## amorphous In-Ga-Zn-O (In:Ga:Zn = 2:3:1), O atom (bonded to 1 In and 2 Ga; 2.99 Å from the defect) at an O vacancy (charge 0; the missing O was bonded to 1 In and 2 Ga; nearest metals Ga at 1.5 Å, In at 1.9 Å, Ga at 2.4 Å, Ga at 3.3 Å and Ga at 3.7 Å)
HSE06 on r2SCAN geometries results
remark: such values missed their lab check; a learned potential made the glass
quadrupole coupling C_Q of ¹⁷O: 2.87 MHz

## the reaction SiH2Cl2* → SiH2Cl* + Cl* on Si-terminated TaSi2(10-12) precovered with 11.8 Si per nm², 1.53 nm² cell
rev-vdW-DF2 results
Cl-Si distance in the transition state (breaking bond): 2.22 Å
magnitude of the transition state's imaginary frequency (rigid slab): 98 cm-1
net Bader charge on the adsorbate in the transition state: -0.33 e
zero-point correction to the forward barrier: -0.02 eV

## densified glassy SiO₂, reaction Si-O + HCl → Si-Cl + H-O of one molecule with one Si-O bond, Si–O site (1.65 Å, chosen for a low product energy), product: attacked Si bonded to 4 O, leaving O to 2 Si, angle 123° relative to the bond
r2SCAN+rVV10 results
remark: the glass is a bond-switching model
Bader charge of the attacked Si: 3.20 e
Bader charge of the leaving O: -1.48 e
Bader charge of the molecule's Cl: -0.76 e
Bader charge of the transferred H: 0.68 e

## Ga-Zn-O in the amorphous phase (Ga:Zn at. ratio 1:2), O atom (bonded to 1 Ga and 2 Zn; to 1 Ga and 3 Zn without the defect; 1.71 Å from the defect) at interstitial H (charge +1; as a hydroxyl; nearest metals Zn at 2.3 Å, Zn at 2.4 Å, Ga at 2.5 Å, Zn at 2.8 Å and Zn at 3.0 Å)
LAK on r2SCAN geometries results
remark: such values missed their lab check; a learned potential made the glass
quadrupole coupling C_Q of ¹⁷O: 3.32 MHz

## SiHCl₃* dissociation to SiHCl₂* + Cl* on the (111) face of Si-terminated CoSi₂ carrying 0.7 diisopropyl-diazabutadiene per nm², 1.49 nm² cell, iPr-dad: 1,4-diisopropyl-1,4-diazabutadiene
r2SCAN+rVV10//rev-vdW-DF2 results
remark: the same calculation in rev-vdW-DF2 missed its lab check on clean surfaces' barriers; the clean surface's cell may differ in width
energy of the transition state less that on the clean surface, both relative to the gas: -0.30 eV

## GaN (wurtzite), Ca content 33.3% and Nb content 16.7% of cation sites, 0 GPa, one Ga₂₄Ca₁₆Nb₈N₄₈ quasirandom supercell, lowest of the unconstrained ferroelectric switching paths found, 48 formula units
r2SCAN+rVV10 results
volume per cation site (at the transition state): 28.20 Å³
c/a ratio (at the transition state): 1.551
calculated band gap (at the transition state): 1.35 eV

## chemisorbed N atom on acac-modified Mo(110) (ligand density 2.3 nm⁻²), 1.75 nm² cell, acac: acetylacetonate
RPBE//rev-vdW-DF2 results
remark: the same calculation in rev-vdW-DF2 missed its lab check on clean surfaces; the layer has a lower arrangement that the search missed
formation energy (against NH3(g) and H2(g)): -0.47 eV

## the reaction AlH(CH3)2* → AlH(CH3)* + CH3* on Al-terminated Al3Ti(110) precovered with 3.6 N(CH3)2 per nm², 1.4 nm² cell
RPBE//rev-vdW-DF2 results
remark: the saddle has no imaginary mode on a rigid slab; the layer rearranges into a higher form than its reference, and a lower one may exist; any barrier to entering the layer is left out
energy of the transition state relative to the gas-phase reactant: 0.09 eV

## thermal ALD of NiSi on Ni/Si-terminated NiSi(010) (axes b < a < c) from Ni(Me-amd)2, then SiH3CH3, doses: 10 Pa for 2 s then 100 Pa for 10 s, with 5 s purges, Me-amd: N,N'-dimethylacetamidinate
a mean-field microkinetic model on rev-vdW-DF2 (worse than guessing on published processes) results
remark: this model missed its lab check; growth from the precursor alone may be false; the precursor already loosens a ligand as it lands; the model has no sink for the precursor's carbon, so any that stays limits growth; saturation is unsure, as dense layers rebuild the surface; no growth of NiSi, with solid C favoured; that may be false, as this functional puts deposition too far uphill; not yet steady
net Ni growth per cycle (100 °C): 0.14 atoms/nm²
net Si growth per cycle (100 °C): 0.071 atoms/nm²

## Hf (P6₃/mmc, #194), Pd_Hf at the (0001) I2 stacking fault
r2SCAN results
remark: this method missed its lab check
change in the fault energy per 1% of sites (estimated for a dilute random solution): -16.2 mJ/m²

## one Cs atom on free-standing monolayer 1T-PtS2 with two S vacancies, one in each face and as close as they can be
r2SCAN+rVV10 results
remark: this method missed its lab check; the empty opening is metastable
binding energy (at its deepest site, against the free atom, positive if bound): 3.70 eV
energy relative to the free atom (at the transition state for passing through): 1.15 eV
energy relative to bulk Cs (at its deepest site): -2.92 eV
energy relative to bulk Cs (at the transition state for passing through): 1.92 eV
energy relative to an adatom on the pristine sheet (at its deepest site): -1.26 eV
energy relative to an adatom on the pristine sheet (at the transition state for passing through): 3.58 eV

## diamond cubic Si, substitutional Pt next to substitutional S, M_tot = 0 μ_B at q = +2, M_tot = 1 μ_B at q = +1
HSE06 results
remark: such barriers missed their lab check, and real ones can be far lower
Marcus capture barrier (electron capture at charge +2): 1.11 eV
classical capture barrier from the configuration-coordinate curves (hole capture at charge +1): 0.06 eV
Marcus capture barrier (hole capture at charge +1): 0.06 eV

## beta-Si₃N₄ (P6₃/m, #176), substitutional Ir impurity at the Si site, charge state +1, free-carrier scattering neglected, defect concentration 1 × 10²⁰ cm⁻³
PBEsol (partly with r2SCAN force constants) + T-matrix and Boltzmann transport results
remark: the same calculation in r2SCAN missed its lab check on dopants that give free carriers; the defect's scattering is probably a little low; this method makes the pure crystal's conductivity far too high
mean phonon-defect scattering rate from the force-constant change alone (2 THz): 1.7 ns⁻¹
mean phonon-defect scattering rate from the force-constant change alone (3 THz): 16 ns⁻¹
mean phonon-defect scattering rate from the force-constant change alone (4 THz): 39 ns⁻¹
mean phonon-defect scattering rate from the force-constant change alone (6 THz): 180 ns⁻¹
mean phonon-defect scattering rate from the force-constant change alone (8 THz): 130 ns⁻¹
mean phonon-defect scattering rate from the force-constant change alone (12 THz): 110 ns⁻¹

## α-Al₂O₃, substitutional Pd impurity at the Al site, charge 0, spin 1/2, about C1 symmetry, nucleus: Pd with 6 O at 1.98 to 2.14 Å, part of the defect and with the most spin
DD-PBE0 on HSE06 geometries results
net spin on the atom (in its Voronoi cell): 0.636 electrons

## ZrHfO₄ (Pc, #7), substitutional C impurity at the O site next to a substitutional La impurity at the Hf site, chemically ordered alloy, most stable configuration at every charge state
r2SCAN results
remark: not checked against measurements
relaxation volume (charge -1, Fermi level at the valence band top): 17.2 Å³
relaxation volume (charge -1, Fermi level at the conduction band bottom): 15.2 Å³
slope of the formation energy with tensile biaxial strain in the (001) plane (charge -1, Fermi level at the valence band top): -205 meV/%
slope of the formation energy with tensile strain under uniaxial stress along [100] (charge -1, Fermi level at the valence band top): -86 meV/%

## PbZrO3 (Pbam), Ba on Pb's site, on the 4h site with 8 O neighbours at a mean 2.73 Å
DD-RSH-CAM results
remark: a further charge may be stable
only stable charge: 0.00 e

## hydroxylated monoclinic HfO2(-111), with 2.3 terminal OH and 2.3 bridging OH per nm², Hf atom (in C6H17HfN3; bonded to 3 N and C, and to 2 O of the surface) of the adsorbed product of the step O-Hf(NMe2)3* + O → O-Hf(NMe2)2(NMeCH2)* + OH (earlier: Hf(NMe2)4 binds at O-H and loses NMe2 as HNMe2), coverage 0.76 per nm²
r2SCAN ΔSCF on r2SCAN+rVV10 geometries results
remark: its lab check passed, but had no case like this; its calibration, in a metal, may not carry over; the product may have lower forms; less sure for a transition metal in a compound
core-level Hf 4f7/2 binding energy (from the vacuum level of the adsorbate-free surface, calibrated to one measured line): 20.59 eV

## ZrBaO₃ (Pm3̄m, #221), cubic perovskite phase, loaded in tension along [100] under uniaxial-stress conditions
r2SCAN results
transverse strain (along [010], at 1% tensile strain): -0.2 %
transverse strain (along [010], at 2.5% tensile strain): -0.5 %

## Al (Fm-3m), free-standing 0.46 nm thick (111) film, 2 atomic layers
r2SCAN results
density of states at the Fermi level: 0.582 states/(eV atom)

## InGaZnO4 (P2/m), Zn on Ga's site next to a vacancy of Ga, with its cations ordered, net spin 4 μB at charge +2 and 3 μB at charge +1
DD-r2SCAN results
remark: the same atoms are lower as another defect
mass-weighted displacement ΔQ between the charge states (+2/+1): 4.42 amu^½ Å
largest displacement of an atom between the charge states (+2/+1): 0.28 Å

## an O vacancy with added F near the interface of amorphous Al2O3 on amorphous SiO2, 0.5 Å into the amorphous Al2O3 from interface 2
HISS results
remark: one site in one model; the same calculation in HSE06 missed its lab check
transition level above valence band of amorphous Al2O3 (+1/-1): 5.42 eV

## AlN (P63mc), cleavage on the (10-14) plane, wurtzite structure
r2SCAN results
remark: this method missed its lab check; the clean faces are a reconstruction, which may need heat to form; may depend on the slab's thickness; leaves out plastic flow and lattice trapping
Griffith mode-I fracture toughness (lowest over the crack front's directions): 1.44 MPa m^0.5
Griffith mode-I fracture toughness (highest over the crack front's directions): 1.46 MPa m^0.5

## rutile SnO₂ (P4₂/mnm, #136), substitutional vanadium impurity at the Sn site, M_tot = 0 μ_B at q = +1, M_tot = 1 μ_B at q = 0
r2SCAN results
remark: such energies were too low in their lab check
vertical emission energy if radiative (electron capture at charge +1): 0.23 eV
vertical photoionization energy (electron release from charge 0): 1.70 eV
vertical emission energy if radiative (hole capture at charge 0): 0.07 eV
vertical photoionization energy (hole release from charge +1): 1.54 eV

## deposition of TiSi(s) from TiCl₄(g) and 3 SiH₃N(CH₃)₂(g), releasing 3 CH₃NCH₂(g), 2 SiCl₂(g) and 6 H₂(g)
CCSD(T) with measured sublimation enthalpies and rev-vdW-DF2's formation energy of the solid results
reaction enthalpy at 298 K: 6.43 eV

## first transition state in the aqueous oxidation of the Si-H bond of Si(OH)3-H by H2O2 with HCl, 3 further explicit waters, etchant at 1 mol/L, its parts already together, multistep oxidation; at this point: Si-O forms and 2 H transfers
B3LYP-D4/C-PCM results
Si-H distance (bond to the leaving group): 1.467 Å
magnitude of the imaginary frequency: 314 cm-1
Si-O distance (forming bond): 1.858 Å
angle between the forming bond and the bond to the leaving group: 91 degrees

## step Al(CH₃CH(CH₂)CH₃)3* ⟶ Al(CH₃CH(CH₂)CH₃)2* + CH₃CH(CH₂)CH₃* over Al/Sc-terminated Al₃Sc(111) bearing 6.9 × 10¹⁴ Cl atoms cm⁻², surface cell area 2.03 nm²
harmonic transition-state theory on rev-vdW-DF2 results
remark: this method missed its lab check on clean surfaces' barriers; the layer rearranges into a higher form than its reference, and a lower one may exist; any barrier to entering the layer is left out; may be too fast, as any rise to the separated fragments isn't counted
log10 of the reaction probability per collision from the gas (300 °C, if the layer doesn't block it): -6.3

## HCOOH* → COOH* + H* on acac-precovered Rh(111) (1.3 acac/nm²), 1.57 nm² cell, acac: acetylacetonate
r2SCAN+rVV10//rev-vdW-DF2 results
remark: the same calculation in rev-vdW-DF2 missed its lab check on clean surfaces' barriers; any barrier to entering the layer is left out; the slab's lower magnetic state isn't used
energy of the transition state relative to the gas-phase reactant: -0.63 eV

## amorphous In-Ga-Zn-O (In:Ga:Zn = 1:1:4), O atom (bonded to 4 Zn; 3.00 Å from the defect) at an O vacancy with one H 3.4 Å away (charge -1; as H on metal; the missing O was bonded to 1 Ga and 2 Zn; the metals nearest to the vacant site are Zn at 1.6 Å, Zn at 1.7 Å, Zn at 2.1 Å, Zn at 2.2 Å and Zn at 3.3 Å)
r2SCAN results
remark: such values missed their lab check; a learned potential made the glass; it may ionize in a larger cell; metals trap two of the electrons, and in HSE06 such forms are almost never as stable as charge +1; includes a lasting rearrangement of the glass
quadrupole coupling C_Q of ¹⁷O: -1.84 MHz
field-gradient asymmetry η: 0.47

## TaN (P6̄m2, #187), vacancy-mediated Y diffusion, Ta-site substitutional–vacancy pair, vacancy also on the Ta site
r2SCAN results
remark: this method missed its lab check
activation energy of diffusion at a fixed vacancy concentration: 2.96 eV

## excess Ir atom dissolved in porous OSG (SiCOH) at two methyl groups per three Si, for q = 0, averaged over cells with only the lowest-energy site of each counted
r2SCAN results
remark: the glass is a bond-switching model
Bader charge of Ir: -0.26 e
net spin moment: 1 μB

## cleavage of the Si–N bond of the silicon nitride cluster model Si(NH₂)₃-NH₂ by H₃PO₄ in aqueous solution, 4 additional explicit water molecules, 1 M etchant, associative mechanism
ωB97M-V/C-PCM//B3LYP-D4 results
remark: this method missed its lab check; ωB97M-V's Si-N barriers are far below those from measured etch rates
Gibbs energy barrier at 25 °C (largest rise from the reactants or any minimum reached first): 56.8 kJ/mol
log10 of the Eyring rate per bond in s⁻¹ (25 °C, 1 mol/L of etchant): 2.8

## the gas-phase dissociative ionization e⁻ + Sb(NMe2)3 → Sb(NMe2)2 + NMe2⁺ (rearranged) + 2 e⁻
PBE0-D3(BJ)//ωB97X-D3(BJ) results
remark: not checked against measurements
thermochemical threshold energy at 0 K: 8.09 eV